According to r2SCAN+rVV10, a single Ir adatom at a close-packed step on Ir(100) has a step attachment energy at the ascending step edge, relative to the terrace (negative if bound to the step) of -0.426 eV.
According to r2SCAN+rVV10, a single Rh adatom at a B-type step on Rh(111) with Sb in every other edge site (remark: the adatom is metastable, as it's lower once it enters or rearranges the surface; the slab's magnetism may be an artefact; the added element's arrangement is assumed) has a step attachment energy at the ascending step edge, relative to the terrace (negative if bound to the step) of -0.798 eV.
According to DFT-PBEsol, a single Cu adatom at a B step (with a triangular microfacet), with Si in every second site of its edge, of Cu(111) (remark: the added element's arrangement is assumed) has a step attachment energy at the ascending step edge, relative to the terrace (negative if bound to the step) of -0.662 eV.